crystal  symmetry  theory  mass per unit volume [g/cm3]  decomposition energy (negative if stable) [meV atom⁻¹]  E_coh per atom [eV atom⁻¹]
HgBe3O4  Pmn2_1  r2SCAN+rVV10  6.32  157  5.20